1. SrIn2Bi (Pmmn), (100) surface, 9.7 Å film: LDA electron work function 3.74 eV
2. Sb5Se8 (F-43m), (001) surface plane, film 5.8 angstroms in thickness: HSE06 (remark: doubtful: it includes the strain energy of another functional's geometry) surface energy per unit area 0.07 J m⁻²
3. Au2Cu13 (P-1), Ag substituting for Au, 1 in 4: LDA (remark: doubtful: it includes the strain energy of another functional's geometry) energy of substitution 0.37 eV
4. CdIn4Sb4Se (Cm): r2SCAN volume per atom 34.1 Å3/atom
5. ThNiAl (P31m): r2SCAN-L electronic DOS in a window of about ±0.4 eV centered on the Fermi energy 0.590 states/eV per atom
6. Nb3WMo2 (Cm), (010) surface plane, film 8.0 angstroms in thickness: r2SCAN surface energy per unit area 3.27 J m⁻²
7. MgZnSSe (P63mc), neutral Mg-on-Zn antisite, 32-atom cell: DD-RSH-CAM calculated largest eigenvalue gap in the neighborhood of the Fermi level 3.819 eV, calculated energy separation between the highest filled and lowest empty states 3.819 eV
8. Sc3NiC4 (Immm): HSE12s electronic DOS in a window of about ±0.4 eV centered on the Fermi energy 0.174 states/eV per atom
9. SrB2PtO6 (R-3), Co(B), 1 of 8 replaced: r2SCAN+rVV10 net μ_spin per cell 4 μB, largest local spin magnetic moment μ_spin 2.826 μB
10. TiCo3, film, in (0001) orientation,, thickness ≈ 8 Å, Mn substituted for the outermost Ti: LDA net magnetic moment μ 0.90 μB/atom
11. Sn2O3 (C2/m), sheet, 2 layers: HSE06+D3(BJ) electron effective mass 0.47 m₀
12. Tl5BiTe4 (C2/m), (110) surface, 8.8 Å film: r2SCAN+SOC (remark: doubtful: it includes the strain energy of another functional's geometry) surface energy per unit area 0.21 J m⁻²
13. IrCoNi2Al4 (I4mm): vdW-DF-cx (remark: doubtful: it includes the strain energy of another functional's geometry) ΔH_f -0.69 eV atom⁻¹
14. Hf4TaSSe9 (P1), neutral V(Se) (site 5 of 9), 30-atom supercell: HISS electronic DOS in a window of about ±0.4 eV centered on the Fermi energy 0.083 states/eV per atom
15. β-InSe (P63/mmc), sheet, 2 layers: LDA ionization energy 5.81 eV
16. Sc2AlNbO7 (Cm), (010) surface plane, film 4.4 angstroms in thickness: PBEsol ionization energy 5.61 eV
17. PdSnF6 (P-31c), In substituting for Pd, 1 in 6: r2SCAN cell parameter a 5.137 angstrom, unit cell dimension c 9.924 angstrom, average distance from the dopant site to its 6 nearest neighbors 2.094 angstrom, lattice volume change on a per-atom basis 1.950 %
18. V2O5 (C2/m), 2D slab, thickness of 2 layers: HSE06+D3 calculated VBM–CBM gap 3.63 eV [measured: bulk V2O5 (orthorhombic, Pmmn): optical gap = 2.2 eV (single crystal, optical absorption edge)]
19. Ba5Zn3Cd3 (P-6m2): HSE06 electronic DOS in a window of about ±0.4 eV centered on the Fermi energy 0.771 states/eV per atom
20. Zr6C3O2 (C2/m), (110) surface plane, film 9.4 angstroms in thickness: PBEsol electron work function 3.31 eV
21. MnCoP6 (C2/m), neutral P(i), supercell size: 32 atoms, reference: pure elements: PBEsol energy of formation -0.28 eV
22. Li2AgBiCl6 (R3), neutral Li(i), supercell size: 30 atoms, reference: pure elements: r2SCAN+D3(BJ) (remark: doubtful: it includes the strain energy of another functional's geometry) energy of formation -1.19 eV
23. La6CoTe2 (P31m), Sr substituting for La (13-fold site), 1 in 18: r2SCAN electronic DOS in a window of about ±0.4 eV centered on the Fermi energy 1.018 states/eV per atom
24. Cu4InGaAl2S8 (Amm2): HLE16 strong-absorption onset (α = 10 μm⁻¹) 3.086 eV, power reflection coefficient at 589 nm 17.99 %, 589 nm refractive index 2.470, k at 589 nm 0.077, 193 nm refractive index 2.075, k at 193 nm 1.323